Simulation summary

A Zn atom (bonded to 4 O at 1.89 to 2.09 Å) in amorphous Ga-Zn oxide (Ga:Zn = 1:2) (defect-free, quenched sample 2) was studied in HSE06 on r2SCAN geometries (remark: such values missed their lab check; a learned potential made the glass), where its ⁶⁷Zn C_Q equals -26.7 MHz.

Within r2SCAN with semicore states, a Zn atom (bonded to 4 O at 1.87 to 2.11 Å) in amorphous Ga-Zn oxide (Ga:Zn = 1:1) (defect-free, quenched sample 2) (remark: such values missed their lab check; a learned potential made the glass) is found to have a ⁶⁷Zn C_Q of -26.3 MHz.